First-principles data

RPBE//r2SCAN+rVV10 predicts that a neutral Pb atom on Ge's site in Ge(001)-(2×1):H (1.28 nm² supercell) (remark: r2SCAN+rVV10 missed its lab check) has a segregation energy from the ninth atomic layer to the top atomic layer (negative if favourable) of -0.08 eV, a segregation energy from the ninth atomic layer to the second atomic layer (negative if favourable) of -0.16 eV, a segregation energy from the ninth atomic layer to the third atomic layer (between the dimer rows) (negative if favourable) of -0.24 eV, a segregation energy from the ninth atomic layer to the third atomic layer (under a dimer row) (negative if favourable) of 0.08 eV, a segregation energy from the ninth atomic layer to the fourth atomic layer (between the dimer rows) (negative if favourable) of -0.16 eV and a segregation energy from the ninth atomic layer to the fourth atomic layer (under a dimer row) (negative if favourable) of 0.15 eV. rev-vdW-DF2//r2SCAN+rVV10 predicts that a neutral S atom on Si's site in Si(001)-(2×1):H at an in-plane strain of −1.5% (2.29 nm² supercell) (remark: r2SCAN+rVV10 missed its lab check; includes a rearrangement of the surface) has a segregation energy from the ninth atomic layer to the top atomic layer (negative if favourable) of -0.48 eV and a segregation energy from the ninth atomic layer to the third atomic layer (under a dimer row) (negative if favourable) of -0.40 eV. r2SCAN+rVV10 gives a neutral Se atom on Ge's site in clean germanium (001) 2×1 surface under an equibiaxial in-plane strain of −3.0% (1.20 nm² supercell) (remark: this method missed its lab check; may include the trapping of the dopant's carrier) a segregation energy from the ninth atomic layer to the top atomic layer (negative if favourable) of -3.23 eV, a segregation energy from the ninth atomic layer to the second atomic layer (negative if favourable) of -1.73 eV, a segregation energy from the ninth atomic layer to the third atomic layer (between the dimer rows) (negative if favourable) of -0.67 eV, a segregation energy from the ninth atomic layer to the third atomic layer (under a dimer row) (negative if favourable) of -1.37 eV, a segregation energy from the ninth atomic layer to the fourth atomic layer (between the dimer rows) (negative if favourable) of -0.61 eV and a segregation energy from the ninth atomic layer to the sixth atomic layer (negative if favourable) of -0.20 eV.